DFT results

With RPBE on rescaled r2SCAN geometries, we obtain for the V_Al–O complex in tetragonal Al3Ti (space group I4/mmm) (the lowest of the inequivalent Al sites, O next to 2 Al and 2 Ti, including the vacancy's formation, O taken from H2O with release of H2, removed Al referred to the pure element) (remark: not checked against measurements) a solution energy without ZPE correction of 1.64 eV and a dissolution energy with r2SCAN zero-point correction of 1.42 eV.